First-principles data

Q: What does r2SCAN on r2SCAN+rVV10 geometries give for the reaction Si-O + HBr → Si-Br + H-O of one molecule with one Si-O bond in non-crystalline SiOCN with 11 atom % H (represented by Si40O40N18C10H14) (one typical scissile bond of 1.61 Å, first coordination shell of the attacked Si: 2 O, 1 N, 1 C, of the leaving O: 2 Si subtending 152°) (remark: not checked against measurements; the glass is a bond-switching model)?
A: The insertion energy of the intact molecule from the gas phase to a site beside the bond in the empty glass is -0.20 eV.

Task: estimate the r2SCAN+rVV10 result for the reaction Ge-Se + H2O → Ge-OH + H-Se of one molecule with one Ge-Se bond in amorphous GeSe2 (at one 2.36 Å bond picked as typical, with the attacked Ge bonded to 4 Se, and the leaving Se to 2 Ge at an angle of 95° to the bond) (remark: not checked against measurements; a learned potential made the glass).
Answer: insertion energy of the intact molecule from the gas phase to a site beside the bond in the empty glass -0.44 eV

Q: What does PBE0-D3(BJ) on r2SCAN+rVV10 geometries give for the reaction Si-O + NH3 → Si-NH2 + H-O of one molecule with one Si-O bond in amorphous La2Si2O7 network (at a representative 1.61 Å Si–O bond, with the attacked Si coordinated by 4 O, and the leaving O by 1 Si and 2 La at 95° and 139° to that bond) (remark: not checked against measurements; a learned potential made the glass; other bonds change too; the search is unsure in glasses with a metal)?
A: The insertion energy of the intact molecule from the gas phase to a site beside the bond in the empty glass is 0.02 eV.

Task: estimate the r2SCAN+rVV10 result for the reaction P-O + H2S → P-SH + H-O of one molecule with one P-O bond in phosphosilicate glass (P/Si molar ratio 0.125, simulated as Si32P4O74) (for cleavage of one typical 1.55 Å bond between the P under attack (bound to 4 O) and the departing O (bound to 1 P and 1 Si, bond angle 152°)) (remark: not checked against measurements; the glass is a bond-switching model).
Answer: insertion energy of the intact molecule from the gas phase to a site beside the bond in the empty glass -0.02 eV

Task: estimate the rev-vdW-DF2 on r2SCAN+rVV10 geometries result for the reaction Si-Si + HCl → Si-Cl + H-Si of one molecule with one Si-Si bond in amorphous SiOₓ with x = 1.5 (modelled as Si44O66) (at one 2.33 Å bond picked as typical, with the attacked Si bonded to 3 O and 1 Si, and the leaving Si to 1 O and 3 Si at angles of 104°, 108° and 114° to the bond) (remark: not checked against measurements; the glass is a bond-switching model).
Answer: insertion energy of the intact molecule from the gas phase to a site beside the bond in the empty glass -0.16 eV

Q: What does rev-vdW-DF2 on r2SCAN+rVV10 geometries give for the reaction Ge-O + NH3 → Ge-NH2 + H-O of one molecule with one Ge-O bond in amorphous GeO2 network (one typical bond, r = 1.76 Å, attacked Ge (O at 1.74, 1.75, 1.76 and 1.77 Å), leaving O (2 Ge, 126° to the bond)) (remark: not checked against measurements; a learned potential made the glass; other bonds change too)?
A: The insertion energy of the intact molecule from the gas phase to a site beside the bond in the empty glass is -0.94 eV.

Q: What does PBE0-D3(BJ) on r2SCAN+rVV10 geometries give for the reaction Si-O + CH3OH → Si-OCH3 + H-O of one molecule with one Si-O bond in porous organosilicate glass (SiCOH) with two methyl groups to three Si (modelled as Si27C18O45H54) (at one 1.61 Å bond picked for a low transition state, with the attacked Si bonded to 4 O, and the leaving O to 2 Si at an angle of 148° to the bond) (remark: not checked against measurements; the glass is a bond-switching model)?
A: The insertion energy of the intact molecule from the gas phase to a site beside the bond in the empty glass is -0.27 eV.

Q: What does r2SCAN+rVV10 give for the reaction S-S + H2O → S-OH + H-S of one molecule with one S-S bond in amorphous GeS2 network (single bond picked as typical, 2.05 Å, attacked S with S/Ge neighbour counts 1/1, leaving S with S/Ge counts 1/1, angle 101° to the bond) (remark: not checked against measurements; a learned potential made the glass)?
A: The insertion energy of the intact molecule from the gas phase to a site beside the bond in the empty glass is -0.38 eV.